Calculated properties

hydroxylated β-Ga2O3(010), with 5.8 terminal OH and 5.8 bridging OH per nm², surface Ga atom (bonded to 5 O, and to O of the adsorbate; 1.8 Å below the adsorbate-free surface's top heavy atom) beside the adsorbed product of the step O-H* + MoO2Cl2 → O-MoO2Cl* + HCl, coverage 0.73 per nm² by PBEsol ΔSCF on r2SCAN+rVV10 geometries (remark: its lab check passed, but had no case like this; the product may have lower forms) → Ga 2p3/2 binding energy shift relative to the substrate peak 0.02 eV
clean amorphous InGaZnO₄, surface Ga atom (bonded to 3 O, and to N of the adsorbate; 1.1 Å below the adsorbate-free surface's top heavy atom) beside intact adsorbed SiH(NMe2)3, at a coverage of 0.86/nm² by r2SCAN ΔSCF on r2SCAN+rVV10 geometries (remark: its lab check passed, but had no case like this; one small patch, and a learned potential made the glass; at best metastable, as a reacted form is lower; a bond of the surface opens) → Ga 2p3/2 binding energy shift relative to the substrate peak 0.57 eV, initial-state component of the Ga 2p3/2 binding energy shift with respect to the substrate line 0.39 eV, final-state component of the Ga 2p3/2 CLS (referenced to the substrate line) 0.18 eV